[PET-OMAD-S (machine-learned potential)] Ga3AlBAs5 (space group Imm2): volume = 20.7 Å3/atom
[SOGGA] Tl2ZrF6 (space group P-3m1): volume = 17.0 Å3/atom
[r2SCAN+SOC] Hf2MoN3 (space group Immm): density of electronic states g(E) within roughly 0.2 eV on either side of the Fermi level = 0.345 states/eV per atom
[r2SCAN] KRbLaYTe2S2 (space group P2/m): volume = 34.1 Å3/atom
[vdW-DF-cx] CaAg2InS4 (space group I-42m): density of electronic states g(E) within roughly 0.2 eV on either side of the Fermi level = 0.152 states/eV per atom
[r2SCAN] Ga2AlNAs2 (space group Cm): volume = 18.2 Å3/atom
[r2SCAN] B4PAs2Sb (space group R3m), ε_biax = +1% in the (11-20) plane: volume = 14.5 Å3/atom
[HSE06] SrCaNI (space group R-3m): length of lattice vector a = 3.896 angstrom, lattice parameter c = 45.24 angstrom, crystallographic density Dx = 4.499 g/cc, average nearest-neighbor distance = 2.767 angstrom
[PET-MAD-S 1.6 (machine-learned potential)] KBC (space group P6_3/mmc): volume = 11.4 Å3/atom
[PBEsol] Mg2CaBN3 (space group P6_3/mmc), ε_biax = -0.5% in the (0001) plane: volume = 14.1 Å3/atom
[PBEsol] TiMo2Sb (space group Ama2): bulk elastic modulus = 207 GPa
[HSE06] kesterite Cu2ZnSnSe4 (space group I-4), +1.5% shear strain between [110] and [001]: calculated band gap Eg = 0.89 eV [observed: unstrained Cu2ZnSnSe4 (I-4): band gap = 1.04 eV]